Calculated properties

dhcp Al [P63/mmc]
functional: PBEsol+D3(BJ)
remark: doubtful
density of states within about 0.4 eV of the Fermi level: 0.443 states/eV per atom